Simulation summary

Q: What does vdW-DF give for cubic GeTe (Fm-3m) (at 2 GPa)?
A: The second-order elastic constant C11 is 135.2 GPa.

Q: What does MACE-MPA-0+D3(BJ) (machine-learned potential) give for Ac2Y4O8IBr (I4/mmm)?
A: The second-order elastic constant C11 is 171.2 GPa, the second-order elastic constant C12 is 48.59 GPa, the second-order elastic constant C13 is 22.09 GPa, the second-order elastic constant C33 is 71.00 GPa and the second-order elastic constant C44 is -13.20 GPa.

Q: What does r2SCAN give for Ca2NiGa3Al4 (P-4m2) (remark: doubtful: the cell is unstable against strain in DFT)?
A: The second-order elastic constant C11 is 109.4 GPa, the second-order elastic constant C12 is 46.73 GPa, the second-order elastic constant C13 is 50.05 GPa, the second-order elastic constant C33 is 137.8 GPa and the second-order elastic constant C44 is -7.16 GPa.

Task: estimate the MACE-MPA-0 (machine-learned potential) result for LaNbCo4 (F-43m).
Answer: second-order elastic constant C11 101.7 GPa, second-order elastic constant C12 105.3 GPa and second-order elastic constant C44 7.27 GPa

Q: What does SevenNet-0 (machine-learned potential) give for BaSrSn2Cl12 (R-3m)?
A: The second-order elastic constant C11 is 6.97 GPa, the second-order elastic constant C12 is 4.31 GPa, the second-order elastic constant C13 is 9.74 GPa, the second-order elastic constant C33 is 51.29 GPa and the second-order elastic constant C44 is 4.70 GPa.

Q: What does PET-OMAD-S (machine-learned potential) give for In2Zn5 (R-3m)?
A: The second-order elastic constant C11 is 88.38 GPa, the second-order elastic constant C12 is 50.52 GPa, the second-order elastic constant C13 is 42.54 GPa, the second-order elastic constant C33 is 52.87 GPa and the second-order elastic constant C44 is 2.72 GPa.

Q: What does r2SCAN give for AgHf2N3 (P-3m1) (remark: doubtful: the cell is unstable against strain in DFT)?
A: The second-order elastic constant C11 is 383.5 GPa, the second-order elastic constant C12 is 152.4 GPa, the second-order elastic constant C13 is 90.22 GPa, the second-order elastic constant C33 is 212.5 GPa and the second-order elastic constant C44 is -40.42 GPa.

Task: estimate the r2SCAN result for rubidium tribromide (R-3m).
Answer: second-order elastic constant C11 8.12 GPa, second-order elastic constant C12 7.00 GPa, second-order elastic constant C13 7.39 GPa, second-order elastic constant C33 15.67 GPa and second-order elastic constant C44 -0.23 GPa

Task: estimate the SevenNet-l3i5 (machine-learned potential) result for CsCl-type cobalt monosilicide (Pm-3m) (remark: doubtful: the cell is unstable against strain in DFT).
Answer: second-order elastic constant C11 174.0 GPa, second-order elastic constant C12 211.3 GPa and second-order elastic constant C44 98.23 GPa

Q: What does PBEsol give for Nb5MnIr4 (P4/mmm) (remark: doubtful: the cell is unstable against strain in DFT)?
A: The second-order elastic constant C11 is 424.1 GPa, the second-order elastic constant C12 is 146.7 GPa, the second-order elastic constant C13 is 221.5 GPa, the second-order elastic constant C33 is 410.5 GPa and the second-order elastic constant C44 is -117.5 GPa.

Task: estimate the EAM (force field) result for silver (Im-3m).
Answer: second-order elastic constant C11 94.32 GPa, second-order elastic constant C12 102.1 GPa and second-order elastic constant C44 55.36 GPa

Q: What does PET-OMat-S (machine-learned potential) give for Zn6Sn (R-3m)?
A: The second-order elastic constant C11 is 78.03 GPa, the second-order elastic constant C12 is 47.64 GPa, the second-order elastic constant C13 is 43.84 GPa, the second-order elastic constant C33 is 75.29 GPa and the second-order elastic constant C44 is -4.09 GPa.

Task: estimate the PBEsol result for silver selenide (Pn-3m).
Answer: second-order elastic constant C11 44.43 GPa, second-order elastic constant C12 44.56 GPa and second-order elastic constant C44 -1.77 GPa

Task: estimate the PET-OMat-S (machine-learned potential) result for FePtSi (P63/mmc) (fixed FeNiSi cell).
Answer: second-order elastic constant C11 458.1 GPa, second-order elastic constant C12 575.2 GPa, second-order elastic constant C13 255.2 GPa, second-order elastic constant C33 622.8 GPa and second-order elastic constant C44 93.06 GPa

Task: estimate the MACE-MPA-0 (machine-learned potential) result for Ba2IrC6 (Fm-3m).
Answer: second-order elastic constant C11 -154.6 GPa, second-order elastic constant C12 162.1 GPa and second-order elastic constant C44 2.13 GPa

Q: What does MACE-MPA-0 (machine-learned potential) give for La3SnO2 (I4/mmm)?
A: The second-order elastic constant C11 is 69.44 GPa, the second-order elastic constant C12 is 130.8 GPa, the second-order elastic constant C13 is 37.02 GPa, the second-order elastic constant C33 is 129.3 GPa and the second-order elastic constant C44 is 11.35 GPa.

Task: estimate the EAM (force field) result for TaAg5 (P4/mmm).
Answer: second-order elastic constant C11 215.9 GPa, second-order elastic constant C12 49.45 GPa, second-order elastic constant C13 88.13 GPa, second-order elastic constant C33 125.8 GPa and second-order elastic constant C44 41.29 GPa

Task: estimate the PET-OMat-S (machine-learned potential) result for SrPtSb2O6 (R3) (remark: doubtful: it relaxed to a cell whose proportions differ from the given one's by over 8%).
Answer: second-order elastic constant C11 103.9 GPa, second-order elastic constant C12 54.26 GPa, second-order elastic constant C13 39.13 GPa, second-order elastic constant C33 71.39 GPa and second-order elastic constant C44 -5.47 GPa

Task: estimate the PET-OMAD-S (machine-learned potential) result for YPd4Cu2Al (R-3m).
Answer: second-order elastic constant C11 207.9 GPa, second-order elastic constant C12 120.3 GPa, second-order elastic constant C13 101.5 GPa, second-order elastic constant C33 149.9 GPa and second-order elastic constant C44 19.41 GPa

Task: estimate the HSE06 result for W4PtGaS8 (F-43m).
Answer: second-order elastic constant C11 42.28 GPa, second-order elastic constant C12 190.1 GPa and second-order elastic constant C44 20.02 GPa

Task: estimate the SevenNet-l3i5 (machine-learned potential) result for CsCl-type RhFe.
Answer: second-order elastic constant C11 166.6 GPa, second-order elastic constant C12 185.2 GPa and second-order elastic constant C44 87.54 GPa

Task: estimate the MACE-MPA-0 (machine-learned potential) result for HfSeCl2 (R3m) (remark: doubtful: the cell is unstable against strain in DFT).
Answer: second-order elastic constant C11 -282.9 GPa, second-order elastic constant C12 -243.7 GPa, second-order elastic constant C13 -172.6 GPa, second-order elastic constant C33 25.46 GPa and second-order elastic constant C44 22.84 GPa

Task: estimate the PBEsol result for zinc sulfide (P42/mnm) (remark: doubtful).
Answer: second-order elastic constant C11 73.37 GPa and second-order elastic constant C12 74.68 GPa

Task: estimate the PET-OMat-S (machine-learned potential) result for PtIr3Ge2 (P-6m2).
Answer: second-order elastic constant C11 277.6 GPa, second-order elastic constant C12 327.9 GPa, second-order elastic constant C13 146.5 GPa, second-order elastic constant C33 325.4 GPa and second-order elastic constant C44 61.84 GPa